Calculated properties

When Lu at the Ba position in BaH$_{5}$O$_{3}$Cl (space group P4/nmm) (site fraction 1/4) is calculated with r2SCAN+D3(BJ), the cell parameter a is 4.495 angstrom, the unit cell dimension c is 12.18 angstrom, the average nearest-neighbor distance at the 4-coordinate dopant site is 2.255 angstrom and the atomic volume change ΔΩ/Ω$_{0}$ is 7.471 %.
We ran DFT-r2SCAN on Se at the S position (site 1 of 3) in wurtz-stannite Ag$_{2}$CdSiS$_{4}$ (site fraction 1/16) and found that its cell parameter a is 7.660 angstrom, its lattice constant b is 7.074 angstrom, its unit cell dimension c is 6.628 angstrom, its avg. dopant–NN distance is 2.267 angstrom and its atomic volume change ΔΩ/Ω$_{0}$ is 0.898 %.
When In at the Au position in Y$_{5}$Rh$_{2}$Au (space group Fmmm) (site fraction 1/4) is calculated with DFT-r2SCAN, the cell parameter a is 10.77 angstrom, the lattice constant b is 10.77 angstrom, the unit cell dimension c is 13.59 angstrom, the average nearest-neighbor distance at the 10-coordinate dopant site is 3.293 angstrom and the atomic volume change ΔΩ/Ω$_{0}$ is 1.192 %.
We ran DFT-PBEsol on Zn at the Co position in ZrIrCo$_{4}$ (space group F$\bar{4}$3m) (site fraction 1/16) and found that its cell parameter a is 6.704 angstrom, its average nearest-neighbor distance at the 6-coordinate dopant site is 2.403 angstrom and its atomic volume change ΔΩ/Ω$_{0}$ is 0.560 %.